Computed values

When the band of the Si-O stretch of OH bonded to Hf and Si (one mode per cell) at the reacting site after the step Hf-O-H* + SiMe3(NMe2) → Hf-O-SiMe3* + HNMe2 (earlier: HfCl4 binds at O-H and loses Cl as HCl, then H2O replaces the grafted group's Cl with OH, releasing HCl (three times)) on low-cristobalite SiO2(101) (single-silanol coverage: 4.9 nm⁻²) (cell area 1.6 nm²) is calculated with PBEsol (remark: another conformer than in r2SCAN+rVV10; the product may have lower forms), the d_avg of the bonds involved in the stretching mode is 1.676 angstrom.